According to r²SCAN+rVV10, β-Si₃N₄(0001) (6.0 OH/nm², 6.0 NH/nm²) after uptake of 1.3 HF/nm² (1.50 nm² cell) (remark: a rebuilt layer, which a real surface needn't reach; from a provisional projection; the starting surface has a lower form) has a mean ICOHP of the intact Si–N back bonds before modification, for surface Si bonded to 1 F of the added atoms of -8.11 eV and a bond-averaged ICOHP for intact back bonds from surface Si with 1 added F to neighboring N, after modification of -8.48 eV.